Computed values

trigonal Ag4CuIn3 (P3m1), neutral V_In (site 2 of 3), 32-atom host supercell by r2SCAN+D3(BJ)-ATM (remark: doubtful) => electronic density of states near the Fermi level (within about 0.4 eV) 0.260 states/eV per atom